DFT results

crystal	space group	system	method	remark	E$_{form}$ [eV]
orthorhombic Mg$_6$CuSb	Amm2	$\mathrm{Vac_{Cu}}^{0}$, 32-atom cell, from the pure elements	PET-OMAD-S (machine-learned potential)	-	0.18
monoclinic In$_2$Ga$_2$AlP$_5$	Cm	$\mathrm{Li_{i}}^{0}$, 30-atom cell, from the pure elements	PBEsol	doubtful	0.12